First-principles data

* MgZrCo4 (space group F-43m), Sn substituting for Mg, 1 in 4: r²SCAN (remark: doubtful) total spin moment m$_{s}$ of the cell 21.51 μ_B
* NaInSe$_{2}$ (space group R$\bar{3}$m), Hg-on-In substitution (Hg$_{\mathrm{In}}$), substituted fraction x = 1/7: LAK total spin moment m$_{s}$ of the cell 1 μ_B, largest atomic spin magnetic moment 0.093 μ_B
* Sr$_{3}$Ga$_{3}$Ge$_{2}$TaO$_{14}$ (space group P321), In-on-Ge substitution (In$_{\mathrm{Ge}}$), substituted fraction x = 1/4: r²SCAN total spin moment m$_{s}$ of the cell 1 μ_B, largest atomic spin magnetic moment 0.340 μ_B
* wurtzite GaAs (space group P6$_{3}$mc), Hf-on-Ga substitution (Hf$_{\mathrm{Ga}}$), 4.17% Hf doping: LDA (remark: doubtful) total spin moment m$_{s}$ of the cell 0.459 μ_B, largest atomic spin magnetic moment 0.189 μ_B
* Mg$_{3}$Cd$_{3}$S$_{4}$Te$_{2}$ (space group P3m1), neutral missing Cd atom (v$_{\mathrm{Cd}}$) (next to 1 S and 3 Te), cell size N$_{atoms}$ = 48: PBEsol (remark: doubtful) total spin moment m$_{s}$ of the cell 0.148 μ_B, largest atomic spin magnetic moment 0.024 μ_B
* Li$_{3}$NbO$_{4}$ (space group I$\bar{4}$3m), N-on-O substitution (N$_{\mathrm{O}}$) (next to 3 Li and 3 Nb), substituted fraction x = 1/16: PBEsol total spin moment m$_{s}$ of the cell 1 μ_B, largest atomic spin magnetic moment 0.530 μ_B
* BeHg2Te3 (space group P3m1), Ag substituting for Hg (site 2 of 4), 6.25% Ag: CAM-B3LYP (remark: doubtful) total spin moment m$_{s}$ of the cell 0.000 μ_B, largest atomic spin magnetic moment 0.000 μ_B
* H6AsNO4 (space group I-42d), C substituting for N, 1 in 4: DD-r2SCANH total spin moment m$_{s}$ of the cell 1 μ_B
* Rb2PuCl6 (space group P-3m1), Bi substituting for Pu, 25% Bi: PBEsol total spin moment m$_{s}$ of the cell 11 μ_B, largest atomic spin magnetic moment 3.748 μ_B
* Ga$_{6}$Al$_{2}$P$_{3}$As$_{5}$ (space group Pm), neutral antisite Al on the P sublattice (Al$_{\mathrm{P}}$) (site 1 of 3), cell size N$_{atoms}$ = 32: revTPSS (remark: doubtful) total spin moment m$_{s}$ of the cell 0.444 μ_B, largest atomic spin magnetic moment 0.041 μ_B
* monoclinic FeNa₂O₄Tl (space group P2/m, No. 10), neutral point defect V_O (6-fold site), 32-atom host supercell: PBEsol total spin moment m$_{s}$ of the cell 0.000 μ_B, largest atomic spin magnetic moment 3.663 μ_B
* AgCd$_{2}$InS$_{4}$ (space group I$\bar{4}$2m), Pb-on-In substitution (Pb$_{\mathrm{In}}$), substituted fraction x = 1/5: vdW-DF-cx (remark: doubtful: the moment doesn't fit the electron count, so bands are partly filled on this k-mesh) total spin moment m$_{s}$ of the cell 0.749 μ_B, largest atomic spin magnetic moment 0.086 μ_B
* cubic Ba₂CoO₆Re (space group Fm3̄m, No. 225), neutral point defect V_O, 40-atom host supercell: r²SCAN (remark: not the ground state; doubtful) total spin moment m$_{s}$ of the cell 6 μ_B, largest atomic spin magnetic moment 2.496 μ_B
* kutnahorite (CaMnC$_{2}$O$_{6}$), Fe-on-Mn substitution (Fe$_{\mathrm{Mn}}$), substituted fraction x = 1/4: LDA+U total spin moment m$_{s}$ of the cell 19 μ_B, largest atomic spin magnetic moment 4.660 μ_B
* ZnInPS (space group R3m), Ga-on-Zn substitution (Ga$_{\mathrm{Zn}}$), substituted fraction x = 1/7: PBEsol total spin moment m$_{s}$ of the cell 0.926 μ_B, largest atomic spin magnetic moment 0.197 μ_B
* SnHgS$_{2}$ (space group P3m1), Bi-on-S substitution (Bi$_{\mathrm{S}}$) (site 1 of 2), substituted fraction x = 1/18: r2SCAN+rVV10 (remark: doubtful) total spin moment m$_{s}$ of the cell 0.500 μ_B, largest atomic spin magnetic moment 0.145 μ_B
* LiO$_{2}$ (space group P2$_{1}$/c), F-on-O substitution (F$_{\mathrm{O}}$) (4-fold site), substituted fraction x = 1/32: r2SCAN+D3(BJ)-ATM (remark: doubtful: the cell isn't fully relaxed) total spin moment m$_{s}$ of the cell 1 μ_B, largest atomic spin magnetic moment 0.406 μ_B
* TeO3 (space group R-3c), V substituting for Te, 1 in 8: TASK total spin moment m$_{s}$ of the cell 1 μ_B, largest atomic spin magnetic moment 0.141 μ_B
* Zr$_{2}$Ge$_{3}$SiN$_{8}$ (space group R3m), Sb-on-Si substitution (Sb$_{\mathrm{Si}}$), substituted fraction x = 1/4: v2-sregTM total spin moment m$_{s}$ of the cell 0.927 μ_B, largest atomic spin magnetic moment 0.204 μ_B
* B20 CoSi, Ti-on-Co substitution (Ti$_{\mathrm{Co}}$), substituted fraction x = 1/16: OFR2 (remark: doubtful: the moment doesn't fit the electron count, so bands are partly filled on this k-mesh) total spin moment m$_{s}$ of the cell 2.408 μ_B, largest atomic spin magnetic moment 0.588 μ_B
* H$_{2}$Cu$_{3}$O$_{2}$F$_{4}$ (space group P2$_{1}$/c), S-on-O substitution (S$_{\mathrm{O}}$), substituted fraction x = 1/8: r2SCAN+rVV10 (remark: not the ground state) total spin moment m$_{s}$ of the cell 12 μ_B, largest atomic spin magnetic moment 0.762 μ_B
* wolframite-type ScNbO$_{4}$, Sn-on-Nb substitution (Sn$_{\mathrm{Nb}}$), substituted fraction x = 1/8: PBEsol total spin moment m$_{s}$ of the cell 0.999 μ_B, largest atomic spin magnetic moment 0.128 μ_B
* Al$_{6}$C$_{3}$N$_{2}$ (space group R$\bar{3}$m), vanadium-on-Al substitution (next to 1 N), substituted fraction x = 1/24: r2SCAN+rVV10 (remark: doubtful: the moment doesn't fit the electron count, so bands are partly filled on this k-mesh) total spin moment m$_{s}$ of the cell 2.25 μ_B, largest atomic spin magnetic moment 1.524 μ_B
* triclinic Ba₂LaO₆Ru (space group P1̄, No. 2), Sr_Ba defect, 1 in every 6 substituted: AM05 (remark: not the ground state) total spin moment m$_{s}$ of the cell 8.971 μ_B, largest atomic spin magnetic moment 1.856 μ_B
* In$_{3}$GaSe$_{4}$ (space group P$\bar{6}$m2), P-on-Se substitution (P$_{\mathrm{Se}}$) (site 1 of 4), substituted fraction x = 1/24: r2SCAN+D4 (remark: doubtful) total spin moment m$_{s}$ of the cell 0.125 μ_B, largest atomic spin magnetic moment 0.039 μ_B
* MnPdO$_{4}$ (space group P$\bar{1}$), Cr-on-Mn substitution (Cr$_{\mathrm{Mn}}$), substituted fraction x = 1/6: r²SCAN total spin moment m$_{s}$ of the cell 1 μ_B, largest atomic spin magnetic moment 2.522 μ_B
* elpasolite Cs2NaBiF6 (space group Fm-3m), neutral H interstitial, 30-atom cell: LDA total spin moment m$_{s}$ of the cell 1 μ_B, largest atomic spin magnetic moment 0.602 μ_B
* Nb8FeCo7Si8 (space group P-4m2), far pair: r²SCAN total spin moment m$_{s}$ of the cell 2 μ_B, largest atomic spin magnetic moment 1.149 μ_B, energy of the pair relative to the two isolated defects -0.145 eV
* Ca$_{2}$RuAg$_{3}$O$_{6}$ (space group C2/m), Cd-on-Ag substitution (Cd$_{\mathrm{Ag}}$) (3-fold site), substituted fraction x = 1/9: GAM (remark: not the ground state) total spin moment m$_{s}$ of the cell 8 μ_B, largest atomic spin magnetic moment 1.984 μ_B
* Sn2As2Te5 (space group P-3m1), Cl substituting for Te (next to 3 As and 3 Sn), 1 in 20: vdW-DF2 (remark: doubtful) total spin moment m$_{s}$ of the cell 0.009 μ_B, largest atomic spin magnetic moment 0.001 μ_B
* NaLaTl$_{2}$I$_{6}$ (space group R3), Zn-on-Na substitution (Zn$_{\mathrm{Na}}$), substituted fraction x = 1/4: r²SCAN total spin moment m$_{s}$ of the cell 1 μ_B, largest atomic spin magnetic moment 0.305 μ_B
* In2GaAlP4 (space group Pc), neutral In-on-P antisite (next to 1 Al, 2 Ga and 1 In), 32-atom cell: r2SCAN+D3(BJ)-ATM (remark: doubtful: the moment doesn't fit the electron count, so bands are partly filled on this k-mesh) total spin moment m$_{s}$ of the cell 1.333 μ_B, largest atomic spin magnetic moment 0.158 μ_B